Calculated properties

At the r2SCAN level, CaY₄Al₅ (P4/mmm) shows a resistivity–mean free path product along the worst axis of 46.0 ×10⁻¹⁶ Ω m².

At the r2SCAN level, MnFe5Co6 (Immm) shows a resistivity–mean free path product along the worst axis of 14.7 ×10⁻¹⁶ Ω m² and a spin polarization P of the electric current of 89 %.

According to r2SCAN, TaVMo (P4/nmm) has a resistivity–mean free path product along the worst axis of 13.8 ×10⁻¹⁶ Ω m².

According to r2SCAN, TiPd5Cu4 (P4/mmm) has a resistivity–mean free path product along the worst axis of 20.7 ×10⁻¹⁶ Ω m².

According to r2SCAN, Fe3Co4Zn (P4/mmm) has a resistivity–mean free path product along the worst axis of 12.0 ×10⁻¹⁶ Ω m² and a spin polarization P of the electric current of 94 %.

At the r2SCAN level, Ni6Rh2Pt (C2/m) shows a resistivity–mean free path product along the worst axis of 8.36 ×10⁻¹⁶ Ω m² and a spin polarization P of the electric current of 26 %.

According to r2SCAN, CaMn₅P₃ (Cmcm) has a resistivity–mean free path product along the worst axis of 46.3 ×10⁻¹⁶ Ω m² and a spin polarization P of the electric current of 17 %.

At the r2SCAN level, BaHg4 (I4/mmm) shows a resistivity–mean free path product along the worst axis of 25.7 ×10⁻¹⁶ Ω m².

According to r2SCAN, Co₂Ge₃ (C2/c) has a resistivity–mean free path product along the worst axis of 97.5 ×10⁻¹⁶ Ω m².

According to r2SCAN, ZrIr₆Si₄ (P-6m2) has a resistivity–mean free path product along the worst axis of 24.0 ×10⁻¹⁶ Ω m².

According to r2SCAN, Zr₂Cu (C2/m) has a resistivity–mean free path product along the worst axis of 24.7 ×10⁻¹⁶ Ω m².

According to r2SCAN, TiNb₃Mn₈ (Cm) has a resistivity–mean free path product along the worst axis of 42.1 ×10⁻¹⁶ Ω m² and a spin polarization P of the electric current of 17 %.

At the r2SCAN level, Ba₂Pd₂Al (C2/c) shows a resistivity–mean free path product along the worst axis of 71.6 ×10⁻¹⁶ Ω m².

At the r2SCAN+rVV10 level, La₈Sb₅As (I-4) shows a resistivity–mean free path product along the worst axis of 33.9 ×10⁻¹⁶ Ω m².

At the r2SCAN level, La13Al2 (P-1) shows a resistivity–mean free path product along the worst axis of 42.5 ×10⁻¹⁶ Ω m² and a spin polarization P of the electric current of 2 %.

At the r2SCAN level, Fe₇Ni₅P₄ (P1) shows a resistivity–mean free path product along the worst axis of 33.0 ×10⁻¹⁶ Ω m² and a spin polarization P of the electric current of 62 %.